DFT results

We ran HISS on HgAu$_{3}$LiHf [Cm] and found that its density of states N(E) averaged over approximately E$_{F}$ ± 0.4 eV is 0.279 states/eV per atom.

When the Sb$_\text{Se}$ defect (next to 1 Bi and 3 In) in BiIn$_{2}$Se$_{4}$ [Imma] (1 in 16) is calculated with r2SCAN+SOC, the density of states N(E) averaged over approximately E$_{F}$ ± 0.4 eV is 0.258 states/eV per atom.

When Ag$_{2}$Pd$_{9}$Fe [P4/mmm] is calculated with mBEEF, the density of states N(E) averaged over approximately E$_{F}$ ± 0.4 eV is 0.790 states/eV per atom, the DOS spin polarization near E$_{F}$ is -29.88 % and the maximum local spin moment is 3.544 μ_B.

We ran SG4 on Sc4Ir3 [R-3m] and found that its density of states N(E) averaged over approximately E$_{F}$ ± 0.4 eV is 0.509 states/eV per atom.

We ran WC on Nb$_{4}$TiC$_{4}$ [I4/m] and found that its density of states N(E) averaged over approximately E$_{F}$ ± 0.4 eV is 0.435 states/eV per atom.

When the neutral Mo$_\text{Te}$ defect (site 3 of 4) in VMo$_{3}$Te$_{8}$ [Imm2] (24-atom cell) is calculated with rVV10, the density of states N(E) averaged over approximately E$_{F}$ ± 0.4 eV is 0.533 states/eV per atom, the DOS spin polarization near E$_{F}$ is -9.21 %, the total spin moment per cell is 1.224 μ_B and the maximum local spin moment is 0.639 μ_B.

When Ni$_{2}$NdGeSb [P4/nmm] is calculated with GGA-PBEsol, the density of states N(E) averaged over approximately E$_{F}$ ± 0.4 eV is 1.599 states/eV per atom, the DOS spin polarization near E$_{F}$ is 64.68 % and the maximum local spin moment is 3.011 μ_B.

When RuLaGe [P4/nmm] is calculated with HSE03, the density of states N(E) averaged over approximately E$_{F}$ ± 0.4 eV is 0.608 states/eV per atom.

We ran r²SCAN on the Si$_\text{Ge}$ defect (site 1 of 2) in Y$_{8}$Ge$_{5}$Te [I$\bar{4}$] (1 in 10) and found that its density of states N(E) averaged over approximately E$_{F}$ ± 0.4 eV is 0.663 states/eV per atom.

When Ru$_{6}$NbHf$_{5}$ [Immm] is calculated with HSE, the density of states N(E) averaged over approximately E$_{F}$ ± 0.4 eV is 0.294 states/eV per atom.

When Ga$_{4}$Fe$_{4}$Y$_{3}$ [I$\bar{4}$3m] is calculated with GGA-PBEsol, the density of states N(E) averaged over approximately E$_{F}$ ± 0.4 eV is 0.980 states/eV per atom, the DOS spin polarization near E$_{F}$ is -23.67 %, the G$_{VRH}$ is 40.85 GPa, the modulus of elasticity (Hill average) is 107.7 GPa, the C11 is 153.6 GPa and the C12 is 71.84 GPa.

When the neutral V$_\text{C}$ defect in SnAlMn$_{4}$C$_{2}$ [P$\bar{6}$m2] (32-atom cell) is calculated with r²SCAN (remark: not the ground state), the density of states N(E) averaged over approximately E$_{F}$ ± 0.4 eV is 0.480 states/eV per atom, the DOS spin polarization near E$_{F}$ is -37.66 %, the total spin moment per cell is 43.08 μ_B and the maximum local spin moment is 3.101 μ_B.

When Ta substituting for Ti in HfTiGe4 [C2/m] (1 in 6) is calculated with rev-vdW-DF2, the density of states N(E) averaged over approximately E$_{F}$ ± 0.4 eV is 0.545 states/eV per atom.

When ZnRh$_{3}$W$_{2}$ [P4/mmm] is calculated with r2SCAN+SOC, the density of states N(E) averaged over approximately E$_{F}$ ± 0.4 eV is 0.531 states/eV per atom.

When SiBi3S6 [Cmc21] is calculated with rVV10, the density of states N(E) averaged over approximately E$_{F}$ ± 0.4 eV is 0.345 states/eV per atom.

We ran rev-vdW-DF2 on PtHf$_{4}$Se$_{6}$Te$_{4}$ [P3m1] and found that its density of states N(E) averaged over approximately E$_{F}$ ± 0.4 eV is 0.203 states/eV per atom.

When a neutral Au vacancy (site 2 of 5) in Au5Ag [Amm2] (36-atom cell) is calculated with r²SCAN, the density of states N(E) averaged over approximately E$_{F}$ ± 0.4 eV is 0.290 states/eV per atom.

When a neutral Pd vacancy (7-fold site) in Pd2Te3 [P-3m1] (30-atom cell) is calculated with r²SCAN, the density of states N(E) averaged over approximately E$_{F}$ ± 0.4 eV is 0.510 states/eV per atom.

When the neutral Rh$_\text{Hf}$ defect (next to 9 Hf and 4 Rh) in CuRhHf$_{4}$ [P4/mmm] (24-atom cell) is calculated with vdW-DF-C09, the density of states N(E) averaged over approximately E$_{F}$ ± 0.4 eV is 0.772 states/eV per atom.

We ran GGA-PBEsol on the neutral V$_\text{Pd}$ defect (next to 1 Al, 7 Au and 5 Pd) in AlAu$_{5}$Pd$_{6}$ [Immm] (24-atom cell) (remark: doubtful: it relaxed to a cell whose proportions differ from the given one's by over 8%) and found that its density of states N(E) averaged over approximately E$_{F}$ ± 0.4 eV is 0.468 states/eV per atom.

When the Cr$_\text{Mo}$ defect in Ni$_{6}$MoSc [Pmm2] (1 in 4) is calculated with GGA-PBEsol, the density of states N(E) averaged over approximately E$_{F}$ ± 0.4 eV is 0.904 states/eV per atom, the DOS spin polarization near E$_{F}$ is 4.75 %, the total spin moment per cell is 1.741 μ_B and the maximum local spin moment is 1.379 μ_B.

When Au$_{7}$Pd$_{5}$Ba [Imm2] is calculated with r2SCAN+SOC, the density of states N(E) averaged over approximately E$_{F}$ ± 0.4 eV is 0.473 states/eV per atom.

We ran HSE on Mg5Ta3N8 [R-3m] and found that its density of states N(E) averaged over approximately E$_{F}$ ± 0.4 eV is 0.137 states/eV per atom.

We ran rMS-RPBEl on Pt$_{3}$IrCa$_{2}$Si$_{4}$ [C222] and found that its density of states N(E) averaged over approximately E$_{F}$ ± 0.4 eV is 0.350 states/eV per atom.

We ran r²SCAN on Ni substituting for Co (11-fold site) in CaCo6As4 [P-6m2] (1 in 18) and found that its density of states N(E) averaged over approximately E$_{F}$ ± 0.4 eV is 0.655 states/eV per atom.

When CaPd4Ga6 [P-6m2] is calculated with rev-vdW-DF2, the density of states N(E) averaged over approximately E$_{F}$ ± 0.4 eV is 0.358 states/eV per atom.

When Cd substituting for Ga in AgGaAl5 [P4/mmm] (1 in 4) is calculated with SCAN, the density of states N(E) averaged over approximately E$_{F}$ ± 0.4 eV is 0.382 states/eV per atom.

When CuIr$_{2}$Zr$_{3}$ [Cmmm] is calculated with GGA-PBEsol (remark: doubtful: it relaxed to a cell whose proportions differ from the given one's by over 8%), the density of states N(E) averaged over approximately E$_{F}$ ± 0.4 eV is 0.697 states/eV per atom.

We ran HSE on the Al$_\text{Si}$ defect in Rh$_{4}$YSi$_{2}$ [P4$_{2}$/mnm] (1 in 8) and found that its density of states N(E) averaged over approximately E$_{F}$ ± 0.4 eV is 0.438 states/eV per atom.

When Cr substituting for Ta (site 1 of 2) in 6R-TaSe2 [R3m] (1 in 8) is calculated with GGA-PBEsol (remark: doubtful: the cells may differ in a second way, such as a distortion that only some of them made, so their differences needn't come from the stated change), the density of states N(E) averaged over approximately E$_{F}$ ± 0.4 eV is 0.487 states/eV per atom.

When the Si$_\text{Ge}$ defect in Sc$_{8}$Ge$_{3}$BiTe$_{4}$ [R$\bar{3}$m] (1 in 6) is calculated with LDA, the density of states N(E) averaged over approximately E$_{F}$ ± 0.4 eV is 0.290 states/eV per atom.

When Cd substituting for Cu in θ-Al2Cu [I4/mcm] (6.25% Cd) is calculated with r²SCAN, the density of states N(E) averaged over approximately E$_{F}$ ± 0.4 eV is 0.323 states/eV per atom.